1. clean (110) facet of W, tricarbonyl(trimethylenemethane)ruthenium adsorbed on a full inhibitor layer of butanal (bound by butanal → C4H7O* + ½ H2; 4.0 per nm²), less one molecule per cell,, 1.48 nm² surface unit cell, gas-phase pressure of 10 Pa: transition-state theory on r2SCAN+rVV10 (remark: not checked against measurements; it binds more strongly between the inhibitors; with estimated vibrations) log10(θ) at adsorption-desorption equilibrium for the intact molecule, 250 °C, reactions ignored -5.9
2. bare TiN(100) surface, trimethylindium adsorbed, 1.16 nm² surface unit cell, gas-phase pressure of 10 Pa: transition-state theory on rev-vdW-DF2//r2SCAN+rVV10 (remark: not checked against measurements) log10(θ) at adsorption-desorption equilibrium for the intact molecule, 250 °C, reactions ignored -3.9
3. clean (111) facet of Cu, tetrakis(tert-butoxo)hafnium adsorbed on a full inhibitor layer of ethanol (bound by EtOH → C2H5O* + ½ H2; 4.7 per nm²), less one molecule per cell,, 1.48 nm² surface unit cell, gas-phase pressure of 10 Pa: transition-state theory on r2SCAN+rVV10 (remark: not checked against measurements; with estimated vibrations) log10(θ) at adsorption-desorption equilibrium for the intact molecule, 250 °C, reactions ignored -8.5
4. amorphous SiO₂ with 4.1 OH per 100 Å² of surface, tetrakis(dimethylamido)molybdenum adsorbed on a full inhibitor layer of acetic acid (bound by AcOH + OH* → C2H3O2* + H2O; 3.4 per nm²), 1.45 nm² surface unit cell, gas-phase pressure of 10 Pa: transition-state theory on r2SCAN+rVV10 (remark: not checked against measurements; one patch of a glass that a learned potential made; the slab has a lower form; with estimated vibrations) log10(θ) at adsorption-desorption equilibrium for the intact molecule, 250 °C, reactions ignored -11.6
5. amorphous Ta₂O₅ with 4.7 OH per 100 Å² of surface, MoO2Cl2 adsorbed on a full inhibitor layer of trimethoxy(propyl)silane (bound by Si(nPr)(OMe)3 + H* → SiC5H13O2* + CH4O; 1.6 per nm²), 1.27 nm² surface unit cell, gas-phase pressure of 10 Pa: transition-state theory on r2SCAN+rVV10 (remark: not checked against measurements; one patch of a glass that a learned potential made; the slab has a lower form; with estimated vibrations) log10(θ) at adsorption-desorption equilibrium for the intact molecule, 400 °C, reactions ignored -6.6
6. amorphous Al₂O₃ with 7.2 OH per 100 Å² of surface, MoO2Cl2 adsorbed on a full inhibitor layer of dichlorodimethylsilane (bound by SiMe2Cl2 + H* → SiC2H6Cl* + HCl; 3.6 per nm²), less one molecule per cell,, 1.11 nm² surface unit cell, gas-phase pressure of 10 Pa: transition-state theory on rev-vdW-DF2//r2SCAN+rVV10 (remark: not checked against measurements; one patch of a glass that a learned potential made; the slab has a lower form; with estimated vibrations) log10(θ) at adsorption-desorption equilibrium for the intact molecule, 400 °C, reactions ignored -9.3
7. hydroxylated m-ZrO₂(1̄11) with 4.5 × 10¹⁴ bridging OH/cm², MoO2Cl2 adsorbed on a full inhibitor layer of trimethoxy(propyl)silane (bound by Si(nPr)(OMe)3 + H* → SiC5H13O2* + CH4O; 2.3 per nm²), less one molecule per cell,, 1.33 nm² surface unit cell, gas-phase pressure of 10 Pa: transition-state theory on rev-vdW-DF2//r2SCAN+rVV10 (remark: not checked against measurements; with estimated vibrations) log10(θ) at adsorption-desorption equilibrium for the intact molecule, 400 °C, reactions ignored -0.1
8. a-Si₃N₄ with an areal density of 4.3 per nm² for NH₂ and 4.3 per nm² for NH, dimethylbis(methylcyclopentadienyl)hafnium adsorbed on a full inhibitor layer of acetic acid (bound by AcOH + NH2* → C2H3O2* + NH3; 4.3 per nm²), less one molecule per cell,, 1.16 nm² surface unit cell, gas-phase pressure of 10 Pa: transition-state theory on optB88-vdW//r2SCAN+rVV10 (remark: not checked against measurements; crowded by its periodic images; one patch of a glass that a learned potential made; the slab has a lower form; with estimated vibrations) log10(θ) at adsorption-desorption equilibrium for the intact molecule, 250 °C, reactions ignored -3.4
9. amorphous InGaZnO₄ with 6.9 OH per 100 Å² of surface, bis(ethylcyclopentadienyl)ruthenium adsorbed, 1.16 nm² surface unit cell, gas-phase pressure of 10 Pa: transition-state theory on r2SCAN+rVV10 (remark: not checked against measurements; crowded by its periodic images; one patch of a glass that a learned potential made; the slab has a lower form) log10(θ) at adsorption-desorption equilibrium for the intact molecule, 250 °C, reactions ignored -2.3
10. amorphous HfO2 with 6.7 OH per nm², dichlorobis(cyclopentadienyl)hafnium adsorbed on a full inhibitor layer of acetylacetone (enol) (bound by Hacac + OH* → C5H7O2* + H2O; 3.3 per nm²), less one molecule per cell,, 1.19 nm² cell, gas at 10 Pa: transition-state theory on r2SCAN+rVV10 (remark: not checked against measurements; one patch of a glass that a learned potential made; with estimated vibrations) log10(θ) at adsorption-desorption equilibrium for the intact molecule, 250 °C, reactions ignored -8.1
11. (0001)-oriented wurtzite ZnO with a hydroxyl-terminated surface carrying 5.6 bridged OH groups/nm², butanethiol adsorbed, 1.08 nm² surface unit cell, gas-phase pressure of 10 Pa: transition-state theory on ωB97M-V//r2SCAN+rVV10 (remark: not checked against measurements; includes a rearrangement of the surface; the polar slab has an unscreened field) log10(θ) at adsorption-desorption equilibrium for the intact molecule, 250 °C, reactions ignored -5.6
12. clean (0001) facet of Ru, tricarbonyl(trimethylenemethane)ruthenium adsorbed on a full inhibitor layer of pivalic acid (bound by tBuCOOH → C5H9O2* + ½ H2; 3.8 per nm²), 1.57 nm² surface unit cell, gas-phase pressure of 10 Pa: transition-state theory on r2SCAN+rVV10 (remark: not checked against measurements; with estimated vibrations) log10(θ) at adsorption-desorption equilibrium for the intact molecule, 250 °C, reactions ignored -8.5